crystal, symmetry, functional, result
GaMg11Se8S4, "P1, #1", HSEsol, theoretical band gap in the presence of spin-orbit coupling 1.72 eV; crystal density 3.08 g/cm³; formation energy ΔEcp relative to the most competing phases 89 meV atom⁻¹
Ga4CuLi3Si8O24, "C2, #5", HSE06, theoretical band gap in the presence of spin-orbit coupling 3.41 eV; crystal density 3.92 g/cm³; formation energy ΔEcp relative to the most competing phases 56 meV atom⁻¹
Ti3ZrSr4O12, "Pmmm, #47", r²SCANh, theoretical band gap in the presence of spin-orbit coupling 3.32 eV; crystal density 5.20 g/cm³; formation energy ΔEcp relative to the most competing phases 26 meV atom⁻¹
In2BeMg5Li2Te10, "P1, #1", HSE06, theoretical band gap in the presence of spin-orbit coupling 2.38 eV
Ga23Sn2As11P12, P3m1, HSE06, theoretical band gap in the presence of spin-orbit coupling 0.15 eV; crystal density 4.75 g/cm³; formation energy ΔEcp relative to the most competing phases 59 meV atom⁻¹
Y2Ga3Al3B8O24, "P1, #1", HSE06, theoretical band gap in the presence of spin-orbit coupling 7.13 eV; crystal density 4.20 g/cm³; formation energy ΔEcp relative to the most competing phases 5 meV atom⁻¹
Zr3Hf4PdO16, "P1, #1", HSE06, theoretical band gap in the presence of spin-orbit coupling 3.23 eV
Mg7PbAg16Ge8Se32, "P-4, #81", HSEsol, theoretical band gap in the presence of spin-orbit coupling 1.10 eV; crystal density 5.31 g/cm³; formation energy ΔEcp relative to the most competing phases 18 meV atom⁻¹
ZnIn2P4S12, "P2, #3", HSE06, theoretical band gap in the presence of spin-orbit coupling 2.61 eV
K2NaSc9In6Se18, Cmcm, r2SCAN, theoretical band gap in the presence of spin-orbit coupling 0.78 eV
Ga9In9AuCu17O36, "P3m1, #156", r²SCANh, theoretical band gap in the presence of spin-orbit coupling 1.59 eV; crystal density 6.62 g/cm³; formation energy ΔEcp relative to the most competing phases 74 meV atom⁻¹
Cs4BaSrTh2O8, C2/m, HSE06, theoretical band gap in the presence of spin-orbit coupling 3.44 eV